rhombohedral Ir₂CuSn₄ (R3̄m, No. 166) was studied in r2SCAN, where its field gradient Vzz (Ir) equals -11.8 ×10²¹ V/m², its field gradient's asymmetry (Ir) equals 0.00, its quadrupole coupling size (Ir) equals 233 MHz and its highest NQR line (Ir) equals 116 MHz.
Within r2SCAN, tetragonal Hf₂Fe₂Ir₂GaAl (P4̄m2, No. 115) is found to have a field gradient Vzz (Ir) of -1.74 ×10²¹ V/m², a field gradient's asymmetry (Ir) of 0.89, a quadrupole coupling size (Ir) of 34.3 MHz and a highest NQR line (Ir) of 19.2 MHz.
Na6OsO6 (R-3) was studied in r2SCAN, where its field gradient Vzz (Os) equals -21.1 ×10²¹ V/m² and its field gradient's asymmetry (Os) equals 0.06.
monoclinic KHgPdF₆ (C2, No. 5) was studied in r2SCAN, where its field gradient Vzz (Hg) equals 19.9 ×10²¹ V/m² and its field gradient's asymmetry (Hg) equals 0.32.
monoclinic La₆Pt₂AuN (P2₁/c, No. 14) was studied in r2SCAN, where its field gradient Vzz (Au) equals -14.0 ×10²¹ V/m², its field gradient's asymmetry (Au) equals 0.65, its quadrupole coupling size (Au) equals 186 MHz and its highest NQR line (Au) equals 99.2 MHz.
Within r2SCAN, orthorhombic Y₃Au₂Zn₉ (Immm, No. 71) is found to have a field gradient Vzz (Au) of -15.1 ×10²¹ V/m², a field gradient's asymmetry (Au) of 0.97, a quadrupole coupling size (Au) of 200 MHz and a highest NQR line (Au) of 115 MHz.
Within r2SCAN, monoclinic Cs₂Au₂Cd₃ (C2/m, No. 12) is found to have a field gradient Vzz (Au) of 27.1 ×10²¹ V/m² and a field gradient's asymmetry (Au) of 0.19.
monoclinic IrAuSb₄ (P2₁/c, No. 14) was studied in r2SCAN, where its field gradient Vzz (Ir) equals -8.16 ×10²¹ V/m², its field gradient's asymmetry (Ir) equals 0.80, its quadrupole coupling size (Ir) equals 161 MHz, its highest NQR line (Ir) equals 88.6 MHz, its field gradient Vzz (Au) equals -4.05 ×10²¹ V/m² and its field gradient's asymmetry (Au) equals 0.68.
Within r2SCAN, orthorhombic VFeRuIr (Pmmm, No. 47) is found to have a field gradient Vzz (Ir) of 16.0 ×10²¹ V/m² and a field gradient's asymmetry (Ir) of 0.31.
Within r2SCAN, Sr2Pd3AuZn4 (P-4m2) is found to have a field gradient Vzz (Au) of 21.6 ×10²¹ V/m² and a field gradient's asymmetry (Au) of 0.00.
Cs8Au3Br4Cl (R-3m) was studied in r2SCAN+rVV10, where its field gradient Vzz (Au) equals -0.42 ×10²¹ V/m², its field gradient's asymmetry (Au) equals 0.84, its quadrupole coupling size (Au) equals 5.50 MHz and its highest NQR line (Au) equals 3.06 MHz.
Within r2SCAN, orthorhombic K₃OsH₇ (Fmm2, No. 42) is found to have a field gradient Vzz (Os) of -14.0 ×10²¹ V/m², a field gradient's asymmetry (Os) of 0.11, a quadrupole coupling size (Os) of 292 MHz and a highest NQR line (Os) of 146 MHz.
Ba3Pt2Bi4 (C2/m) was studied in r2SCAN+rVV10, where its field gradient Vzz (Pt) equals -18.9 ×10²¹ V/m² and its field gradient's asymmetry (Pt) equals 0.86.
tetragonal NbRh₄Pt₄ (I4/mmm, No. 139) was studied in r2SCAN, where its field gradient Vzz (Rh) equals -0.78 ×10²¹ V/m².
Within r2SCAN, hexagonal HfAuZn (P6̄2m, No. 189) is found to have a field gradient Vzz (Hf) of 8.27 ×10²¹ V/m², a field gradient's asymmetry (Hf) of 0.39, a quadrupole coupling size (Hf) of 674 MHz and a highest NQR line (Hf) of 142 MHz.
triclinic Pd₃PtIn (P1̄, No. 2) was studied in r2SCAN, where its field gradient Vzz (Pt) equals -4.02 ×10²¹ V/m² and its field gradient's asymmetry (Pt) equals 0.82.
La2CuSi2 (C2/m) was studied in r2SCAN, where its field gradient Vzz (Cu) equals 6.12 ×10²¹ V/m², its field gradient's asymmetry (Cu) equals 0.12, its quadrupole coupling size (Cu) equals 32.6 MHz and its highest NQR line (Cu) equals 16.3 MHz.
Within r2SCAN, monoclinic BaIrIn (C2/m, No. 12) is found to have a field gradient Vzz (Ir) of 16.6 ×10²¹ V/m² and a field gradient's asymmetry (Ir) of 0.35.
monoclinic Nb₂AuZn (P2₁/m, No. 11) was studied in r2SCAN, where its field gradient Vzz (Au) equals -16.2 ×10²¹ V/m², its field gradient's asymmetry (Au) equals 0.26, its quadrupole coupling size (Au) equals 214 MHz and its highest NQR line (Au) equals 108 MHz.
rhombohedral AuSbTe₂ (R3̄m, No. 166) was studied in r2SCAN+rVV10, where its field gradient Vzz (Au) equals 2.10 ×10²¹ V/m², its field gradient's asymmetry (Au) equals 0.00, its quadrupole coupling size (Au) equals 27.8 MHz and its highest NQR line (Au) equals 13.9 MHz.
Within r2SCAN, CsOsTaO6 (Imma) is found to have a field gradient Vzz (Os) of -14.4 ×10²¹ V/m² and a field gradient's asymmetry (Os) of 0.45.
Within r2SCAN, monoclinic NiPd₈Cu₂ (C2/m, No. 12) is found to have a field gradient Vzz (Ni) of -2.41 ×10²¹ V/m², a field gradient's asymmetry (Ni) of 0.98, a quadrupole coupling size (Ni) of 9.45 MHz, a highest NQR line (Ni) of 5.42 MHz, a field gradient Vzz (Cu) of 0.66 ×10²¹ V/m² and a field gradient's asymmetry (Cu) of 0.61.
Fe4Rh5Pt (P4/mmm) was studied in r2SCAN, where its field gradient Vzz (Pt) equals -3.25 ×10²¹ V/m² and its field gradient's asymmetry (Pt) equals 0.00.
tetragonal Hf₂WAu (P4/mmm, No. 123) was studied in r2SCAN, where its field gradient Vzz (Au) equals -22.5 ×10²¹ V/m², its field gradient's asymmetry (Au) equals 0.00, its quadrupole coupling size (Au) equals 298 MHz and its highest NQR line (Au) equals 149 MHz.
Fe2Pd6Pt (P21/c) was studied in r2SCAN, where its field gradient Vzz (Pt) equals -5.51 ×10²¹ V/m² and its field gradient's asymmetry (Pt) equals 0.25.
Within r2SCAN, orthorhombic LaIrIn₄ (Pmma, No. 51) is found to have a field gradient Vzz (Ir) of -7.00 ×10²¹ V/m² and a field gradient's asymmetry (Ir) of 0.25.
Within r2SCAN, tetragonal Rh₃Ir₂Pd (P4/mmm, No. 123) is found to have a field gradient Vzz (Ir) of 0.06 ×10²¹ V/m², a field gradient's asymmetry (Ir) of 0.00, a quadrupole coupling size (Ir) of 1.12 MHz and a highest NQR line (Ir) of 0.558 MHz.
LaIrGa2Al4 (P4/mmm) was studied in r2SCAN, where its field gradient Vzz (Ir) equals 7.52 ×10²¹ V/m² and its field gradient's asymmetry (Ir) equals 0.00.
Within r2SCAN, orthorhombic Ca₂Co₃Ir₂B₄ (Fmmm, No. 69) is found to have a field gradient Vzz (Ir) of 23.4 ×10²¹ V/m² and a field gradient's asymmetry (Ir) of 0.17.
Within r2SCAN+rVV10, rhombohedral Sc₇IrBr₁₂ (R3̄, No. 148) is found to have a field gradient Vzz (Ir) of -9.58 ×10²¹ V/m², a field gradient's asymmetry (Ir) of 0.00, a quadrupole coupling size (Ir) of 189 MHz and a highest NQR line (Ir) of 94.5 MHz.
triclinic BaAg₂AuBr₈ (P1̄, No. 2) was studied in r2SCAN+rVV10, where its field gradient Vzz (Au) equals 6.70 ×10²¹ V/m², its field gradient's asymmetry (Au) equals 0.68, its quadrupole coupling size (Au) equals 88.6 MHz and its highest NQR line (Au) equals 47.6 MHz.
tetragonal Rh₄Pt₄In (I4/mmm, No. 139) was studied in r2SCAN, where its field gradient Vzz (Rh) equals -0.43 ×10²¹ V/m², its field gradient's asymmetry (Rh) equals 0.69, its field gradient Vzz (Pt) equals 3.51 ×10²¹ V/m² and its field gradient's asymmetry (Pt) equals 0.78.